Within B3LYP-D4/C-PCM with 12 explicit outer waters, [Ba(C2H4O7P2)(H2O)4]²⁻(aq) (capped trigonal prismatic, singlet, ligand bound by 3 phosphoryl O, protonated at alcohol O; ligand, in any protonation state: 1-hydroxyethane-1,1-diphosphonate) is found to have an avg. d(Ba–O_phosphoryl) of 2.756 Å, a mean Ba–O(aqua) distance of 2.857 Å, a nHB donated to outer-shell waters of 5 and a number of solute–outer water hydrogen bonds with the solute as acceptor of 13.